First-principles data

According to LAK on r2SCAN geometries, an In atom (bonded to 5 O at 2.04 to 2.38 Å) in a-InGaZnO4 model prepared by cooling at 270 K/ps (no defects, quench #5) (remark: such values missed their lab check, which had only other elements; a learned potential made the glass) has a ¹¹⁵In NMR quadrupolar coupling parameter C_Q of 256 MHz.